Relaxed structures from a DFT study of the etch step Br2(g) → Br and Br, at the surface (Br2 breaking its Br-Br bond) on bare hexagonal La2O3(0001)

They can include metastable forms, forms that only their symmetry keeps from distorting, and reference structures, such as a clean host or a free molecule. Many lattices were held, and may come from another functional. Learned potentials proposed many of the starting structures, and made any amorphous part.

A slab (2 Br, 36 La and 54 O atoms), relaxed in r2SCAN+rVV10 with the first 45 atoms held:
92
Lattice="11.7859 0 0 -5.893 10.2069 0 0 0 27.5" pbc="T T F"
O 1.963 1.134 6
O 5.891 1.134 6
O 9.82 1.134 6
O -0.001 4.536 6
O 3.927 4.536 6
O 7.856 4.536 6
O -1.966 7.938 6
O 1.963 7.938 6
O 5.891 7.938 6
La -0.001 2.267 6.603
La 3.928 2.267 6.603
La 7.856 2.267 6.603
La -1.965 5.67 6.603
La 1.963 5.67 6.603
La 5.892 5.67 6.603
La -3.93 9.072 6.603
La -0.001 9.072 6.603
La 3.928 9.072 6.603
O 3.926 0 8.106
O 7.855 0 8.106
O 11.784 0 8.106
O 1.962 3.402 8.106
O 5.891 3.402 8.106
O 9.819 3.402 8.106
O -0.002 6.805 8.106
O 3.926 6.805 8.106
O 7.855 6.805 8.106
La 1.96 1.131 9.585
La 5.888 1.131 9.585
La 9.817 1.131 9.585
La -0.005 4.533 9.585
La 3.924 4.533 9.585
La 7.853 4.533 9.585
La -1.969 7.936 9.585
La 1.96 7.936 9.585
La 5.888 7.936 9.585
O -0.004 2.265 10.241
O 3.924 2.265 10.241
O 7.853 2.265 10.241
O -1.968 5.668 10.241
O 1.96 5.668 10.241
O 5.889 5.668 10.241
O -3.933 9.07 10.241
O -0.004 9.07 10.241
O 3.924 9.07 10.241
O 1.983 1.126 12.029
O 9.807 1.124 12.012
O 7.871 4.534 12.013
O 0.001 4.556 12.023
O -1.976 7.93 11.984
O 5.896 7.951 12.014
O 5.88 1.13 12.066
O 3.901 4.519 12.075
O 1.955 7.93 12.065
La -0.002 2.268 12.669
La 3.921 2.263 12.719
La 7.858 2.281 12.672
La -1.973 5.684 12.668
La 1.954 5.665 12.716
La 5.891 5.669 12.713
La -0.04 9.05 12.677
La -3.92 9.056 12.668
La 3.94 9.066 12.673
O 6.023 3.454 14.145
O -0.115 6.812 14.119
O -2.017 10.093 14.118
O 7.902 0.028 14.215
O -0.01 0.093 14.224
O -1.886 3.343 14.221
O 1.787 3.31 14.179
O 7.844 6.799 14.154
O 4.035 6.886 14.15
La 1.991 1.068 15.596
La 5.962 1.118 15.627
La -0.039 4.591 15.601
La 1.982 8.004 15.629
La 9.792 1.117 15.691
La 7.834 4.528 15.691
La -1.972 7.935 15.671
La 5.873 7.923 15.696
La 3.918 4.533 15.825
O 3.984 2.215 15.958
O 1.945 5.748 15.982
O 0.004 9.076 16.234
O 7.868 2.261 16.306
O -1.973 5.667 16.255
O 5.893 5.67 16.3
O -3.934 9.068 16.262
O 3.924 9.086 16.306
O -0.068 2.228 16.603
Br 1.323 3.023 17.896
Br 3.38 4.203 18.973

A slab (2 Br, 36 La and 54 O atoms), relaxed in r2SCAN+rVV10 with the first 45 atoms held:
92
Lattice="11.7859 0 0 -5.893 10.2069 0 0 0 27.5" pbc="T T F"
O 1.963 1.134 6
O 5.891 1.134 6
O 9.82 1.134 6
O -0.001 4.536 6
O 3.927 4.536 6
O 7.856 4.536 6
O -1.966 7.938 6
O 1.963 7.938 6
O 5.891 7.938 6
La -0.001 2.267 6.603
La 3.928 2.267 6.603
La 7.856 2.267 6.603
La -1.965 5.67 6.603
La 1.963 5.67 6.603
La 5.892 5.67 6.603
La -3.93 9.072 6.603
La -0.001 9.072 6.603
La 3.928 9.072 6.603
O 3.926 0 8.106
O 7.855 0 8.106
O 11.784 0 8.106
O 1.962 3.402 8.106
O 5.891 3.402 8.106
O 9.819 3.402 8.106
O -0.002 6.805 8.106
O 3.926 6.805 8.106
O 7.855 6.805 8.106
La 1.96 1.131 9.585
La 5.888 1.131 9.585
La 9.817 1.131 9.585
La -0.005 4.533 9.585
La 3.924 4.533 9.585
La 7.853 4.533 9.585
La -1.969 7.936 9.585
La 1.96 7.936 9.585
La 5.888 7.936 9.585
O -0.004 2.265 10.241
O 3.924 2.265 10.241
O 7.853 2.265 10.241
O -1.968 5.668 10.241
O 1.96 5.668 10.241
O 5.889 5.668 10.241
O -3.933 9.07 10.241
O -0.004 9.07 10.241
O 3.924 9.07 10.241
O 9.809 1.114 12.012
O 7.892 4.545 11.985
O -0.03 4.571 11.972
O -1.95 7.9 11.97
O 5.865 7.942 12.031
O 1.982 1.137 12.128
O 5.881 1.121 12.09
O 3.917 4.515 12.108
O 1.949 7.958 12.07
La -3.909 9.004 12.648
La -0.032 2.311 12.674
La 3.953 2.267 12.741
La 7.863 2.292 12.695
La -1.974 5.671 12.678
La 1.933 5.665 12.698
La 5.925 5.655 12.721
La -0.049 9.054 12.701
La 3.926 9.074 12.672
O 7.844 6.814 14.125
O -2.07 9.881 14.117
O 1.571 3.533 14.201
O 6.217 3.533 14.158
O -0.014 6.772 14.185
O 3.942 6.843 14.214
O -0.029 0.097 14.253
O 7.914 0.109 14.293
O -1.884 3.302 14.253
O 3.924 2.258 15.242
La 1.979 0.971 15.409
La 9.75 1.119 15.698
La 0.016 4.641 15.686
La -1.98 7.948 15.701
La 5.847 7.937 15.697
La 1.971 7.986 15.677
La 5.957 1.183 15.784
La 7.824 4.531 15.759
La 3.908 4.579 15.783
O -1.98 5.683 16.257
O 5.869 5.715 16.286
O 1.979 5.765 16.285
O -3.958 9.074 16.278
O -0.001 9.117 16.253
O 3.913 9.095 16.319
O 7.893 2.261 16.397
O 0 2.248 16.731
Br 1.471 2.612 17.855
Br 4.591 2.852 18.328

A slab (2 Br, 36 La and 54 O atoms), relaxed in r2SCAN+rVV10 with the first 45 atoms held:
92
Lattice="11.7859 0 0 -5.893 10.2069 0 0 0 27.5" pbc="T T F"
O 1.963 1.134 6
O 5.891 1.134 6
O 9.82 1.134 6
O -0.001 4.536 6
O 3.927 4.536 6
O 7.856 4.536 6
O -1.966 7.938 6
O 1.963 7.938 6
O 5.891 7.938 6
La -0.001 2.267 6.603
La 3.928 2.267 6.603
La 7.856 2.267 6.603
La -1.965 5.67 6.603
La 1.963 5.67 6.603
La 5.892 5.67 6.603
La -3.93 9.072 6.603
La -0.001 9.072 6.603
La 3.928 9.072 6.603
O 3.926 0 8.106
O 7.855 0 8.106
O 11.784 0 8.106
O 1.962 3.402 8.106
O 5.891 3.402 8.106
O 9.819 3.402 8.106
O -0.002 6.805 8.106
O 3.926 6.805 8.106
O 7.855 6.805 8.106
La 1.96 1.131 9.585
La 5.888 1.131 9.585
La 9.817 1.131 9.585
La -0.005 4.533 9.585
La 3.924 4.533 9.585
La 7.853 4.533 9.585
La -1.969 7.936 9.585
La 1.96 7.936 9.585
La 5.888 7.936 9.585
O -0.004 2.265 10.241
O 3.924 2.265 10.241
O 7.853 2.265 10.241
O -1.968 5.668 10.241
O 1.96 5.668 10.241
O 5.889 5.668 10.241
O -3.933 9.07 10.241
O -0.004 9.07 10.241
O 3.924 9.07 10.241
O 1.945 1.139 12.041
O 5.888 1.115 12.041
O 9.831 1.139 12.044
O -0.003 4.517 12.045
O 3.939 4.542 12.003
O 7.838 4.543 12.001
O -1.954 7.945 12.042
O 1.945 7.944 12.041
O 5.89 7.917 12.002
La -0.004 2.265 12.713
La 3.919 2.284 12.679
La 7.855 2.286 12.677
La -1.984 5.654 12.678
La 1.976 5.657 12.679
La 5.889 5.666 12.685
La -3.952 9.064 12.68
La -0.004 9.07 12.675
La 3.946 9.062 12.677
O 2.063 3.458 14.134
O 9.708 3.461 14.13
O 5.884 10.078 14.129
O 3.865 0.031 14.199
O 7.902 0.027 14.202
O 5.891 3.385 14.158
O -0.004 6.74 14.197
O -3.918 6.81 14.159
O 3.913 6.812 14.158
La 2.062 1.074 15.665
La 5.89 1.141 15.667
La 9.715 1.07 15.657
La 3.92 4.529 15.682
La 7.861 4.528 15.681
La -0.001 4.65 15.653
La -1.981 7.927 15.665
La 1.969 7.932 15.665
La 5.888 7.939 15.678
O -0.015 2.258 15.928
O 5.89 5.666 16.233
O -0.006 9.069 16.207
O 3.944 2.259 16.288
O 7.839 2.257 16.294
O -1.969 5.684 16.286
O 1.964 5.686 16.282
O -3.922 9.058 16.288
O 3.91 9.059 16.293
Br 0.125 2.359 18.158
Br 0.317 2.497 20.587
